compound  space group  system  functional  remark  result
ordered Cd0.75Hg0.25S0.5Te0.5  No. 38  Au_{Cd} (site 1 of 2), 1/12 substitution  r2SCAN meta-GGA  -  cell parameter a 4.382 angstrom; lattice parameter b 8.690 angstrom; cell length c 12.55 angstrom; average distance from the dopant site to its 4 nearest neighbors 2.619 angstrom; volume change per atom -0.973 %
CaY2Au3  No. 123  -  r2SCAN meta-GGA  -  cell parameter a 3.593 angstrom; cell length c 10.83 angstrom; density ρ 9.605 g/cc; mean distance to the closest neighbouring atom 3.070 angstrom; shortest interatomic contact 3.022 angstrom
Sn12Ge29As  No. 8  -  r2SCAN meta-GGA  -  cell parameter a 7.301 angstrom; lattice parameter b 12.62 angstrom; cell length c 24.25 angstrom
TiVO3  P1  Pt substituting for Ti (site 3 of 4), 1 in 8  r2SCAN meta-GGA  not the ground state  cell parameter a 5.046 angstrom; lattice parameter b 5.512 angstrom; cell length c 7.522 angstrom; average distance from the dopant site to its 6 nearest neighbors 2.328 angstrom; volume change per atom 1.246 %